compound  symmetry  system  theory  remark  result
ordered Al0.5Ga0.5P0.25As0.5Sb0.25  No. 1  -  DFT-HSE06  -  heat of formation -0.5 eV atom⁻¹
Ba2O6ReYb  No. 225  Va(Yb)⁰ center, 40-atom cell, chemical potentials of the pure elements  DFT-r2SCAN  doubtful: the run may have ended in a false, metastable or unconverged electronic or spin state  energy of formation 4.8 eV
Ga3Ge2La3Pd  No. 189  (10-10) face, slab thickness = 12.5 Å  DFT-PBEsol  -  work function 2.6 eV
Ta2Nb2V3C7  R-3m  Si substituting for C (next to 6 V), 14.3% Si  mBEEF  -  density of states within about 0.4 eV of the Fermi energy 0.553 states/eV per atom
Pb2S2SnTe  No. 164  -  DFT-HSE06  -  calculated energy band gap 0.6 eV
NiAs-type CuSn  -  Si(Sn) center, substitution level 1/16  DFT-r2SCAN  -  density of states within about 0.4 eV of the Fermi energy 0.324 states/eV per atom
AsPSiZn  No. 24  Te(P) center, substitution level 1/8  DFT-HSE06  doubtful: it includes the strain energy of another functional's geometry  substitutional energy 1.8 eV
SnTe8TiZr2  No. 10  nanosheet, 1-layer-thick film  rVV10  -  work function 5.3 eV
ordered BeSi0.25Ge0.75P0.5Sb0.5As  No. 1  -  DFT-r2SCAN  -  volume per atom 20 Å^3/atom
BiCu7O12  No. 204  Va(Cu)⁰ center (6-fold site), 40-atom host supercell  DFT-r2SCAN  -  average outward movement of the atoms coordinating the defect site 0.100 Å; largest displacement magnitude among host-lattice atoms 0.422 Å
BaAl2S2Se2  Cccm  P substituting for S, 1 in 8  DFT-HSE06  -  substitutional energy 3.0 eV
RuSn4Zn  No. 140  Zn(Sn)⁰ center, 24-atom cell, chemical potentials of the pure elements  vdW-DF3-opt2  doubtful: it includes the strain energy of another functional's geometry  energy of formation 0.0 eV
Al3PtTa2  No. 194  -  PET-OMat-S (machine-learned potential)  -  volume per atom 16 Å^3/atom
AlPSSi  No. 156  nanosheet, 1-layer-thick film  PBEsol+D3(BJ)  -  hole conductivity effective mass (directional harmonic mean) 2.316 m₀
In5N3P2  No. 8  -  r²SCAN+SOC  -  density of states within about 0.4 eV of the Fermi energy 0.075 states/eV per atom
O7WY3  No. 20  N(O) center (site 2 of 5), substitution level 1/28  DFT-HSE06  doubtful: it includes the strain energy of another functional's geometry  substitutional energy 1.6 eV